Computed values

With harmonic transition-state theory on rev-vdW-DF2, we obtain for dissociation of surface-bound cyclo[C(CHCH3)CCHCHCH] into cyclo[C(CHCH3)CCCHCH]* and H* on NiSi2(111) terminated by Si (remark: this method missed its lab check on barriers) a log10(k1/s⁻¹), forward step, T = 200 °C of -0.4, a log10(k1/s⁻¹), forward step, T = 300 °C of 2.0, a log10(k1/s⁻¹), forward step, T = 400 °C of 3.7 and a common logarithm of the rate constant of the back reaction in s⁻¹ per site, at 300 °C and unit coverages of 4.6. Calculations on the gas-phase oxidative addition Ir(Me-amd)(CO)2 + H2 → IrH2(Me-amd)(CO)2 (Me-amd: N,N'-dimethylacetamidinate) with PBE0-D3(BJ)//ωB97X-D3(BJ) (remark: the same calculation in ωB97M-V missed its lab check on activation energies) yield a 298 K activation enthalpy for the singlet channel measured from the separated-reactant asymptote of 70.0 kJ/mol. Calculations on a single Cu adatom on Rh(111) under 3% of biaxial tension with DFT-PBEsol yield a d_min(adatom–Rh) at the lowest-energy adsorption site of 2.47 angstrom, a vertical adatom height in the most favourable adsorption site, referenced to the clean surface's outermost atom of 1.86 angstrom, a Bader charge at the preferred adsorption site of 0.16 e, a magnitude of the adatom's Hirshfeld magnetic moment (spin only) at the lowest-energy site of 0.00 Bohr magnetons and a ΔE(hcp − fcc) of 0.014 eV. Calculations on rocksalt-structured Al0.83Sc0.17N with substitutional Gd at a cation fraction of 12.5% (stress-free, Al34Sc8Gd6N48 SQS supercell, one configuration) with DFT-PBEsol (remark: the same calculation in r2SCAN+rVV10 missed its lab check) yield an energy difference from the wurtzite phase, E − E_wurtzite of 178.7 meV per formula unit. Calculations on wurtzite AlN with Ca on 8.33% of the cation sites and Ti on 8.33% of the cation sites ((0001) film at -1% biaxial strain, one quasi-random Al40Ca4Ti4N48 cell) with DFT (LDA) (remark: the same calculation in r2SCAN+rVV10 missed its lab check) yield an ε∞ perpendicular to c of 5.06 and an ε∞ parallel to c of 5.39. Calculations on the oxidative addition step Ir(acac)(CO) (g) + SiH2Cl2 (g) → Ir(SiH2Cl)(acac)Cl(CO) (g) (acac: acetylacetonate) with ωB97X-D3(BJ) yield a distance in the product between the formerly bonded Si and Cl atoms of 2.99 angstrom, a Si–Cl Mayer bond order in the product (broken bond) of 0.15, a length of the newly formed Ir–Si bond in the product of 2.28 angstrom, a Mayer bond order of the new Ir-Si bond in the product of 1.02, a length of the newly formed Ir–Cl bond in the product of 2.31 angstrom and a Mayer bond order of the new Ir-Cl bond in the product of 0.81. With transition-state theory on rev-vdW-DF2//r²SCAN+rVV10, we obtain for tricarbonyl(1,3-cyclohexadiene)ruthenium adsorbed on a full inhibitor layer of acetylacetone (enol) (bound by Hacac → C5H7O2* + ½ H2; 2.5 per nm²), less one molecule per cell, on bare Ru(0001) (1.57 nm² cell) (remark: not checked against measurements; with estimated vibrations) an activation energy of non-dissociative desorption at 250 °C (Arrhenius) of 2.63 eV, a base-10 logarithm of the rate constant for desorption of the intact molecule in s⁻¹ at 150 °C of -10.5, a base-10 logarithm of the rate constant for desorption of the intact molecule in s⁻¹ at 250 °C of -4.5 and a base-10 logarithm of the rate constant for desorption of the intact molecule in s⁻¹ at 350 °C of -0.4. Calculations on interstitial oxygen in amorphous indium zinc oxide (In:Zn = 1:2) (at a site where it rests at charge 0 as a peroxide ion, with O bonded to Zn at 2.05 Å, Zn at 2.05 Å, Zn at 2.09 Å, and O bonded to Zn at 2.04 Å, In at 2.19 Å) with HISS (remark: a learned potential made the glass; not checked against measurements, and a related check on crystals missed; one site in one model) yield a transition level (2-/0) below Ec of 0.98 eV and a transition level (2-/0) above Ev of 1.92 eV.